| formula | symmetry | system | method | remark | result |
|---|---|---|---|---|---|
| (100)-oriented N2VW surface | Imm2 | 5.6 Å slab | DFT (PBEsol) | - | nearest-neighbor distance averaged over all atoms 2.012 angstrom; film thickness t from the outermost nuclear positions 4.018 angstrom; minimum interatomic distance 1.964 angstrom |
| alpha-quartz GeO2 | P3221 | - | DFT (PBEsol) | doubtful | nearest-neighbor distance averaged over all atoms 1.769 angstrom; minimum interatomic distance 1.769 angstrom |
| iron monoselenide | P4/nmm | two-dimensional (2D) nanosheet, 1-layer slab | rev-vdW-DF2 | doubtful | nearest-neighbor distance averaged over all atoms 2.299 angstrom; thickness t measured between outermost atomic centres 2.808 angstrom; unit cell dimension a 3.641 angstrom |
| (110)-oriented MoW4 surface | C2/m | 4.2 Å slab | DFT (PBE) | - | nearest-neighbor distance averaged over all atoms 2.502 angstrom; film thickness t from the outermost nuclear positions 2.918 angstrom; minimum interatomic distance 2.465 angstrom |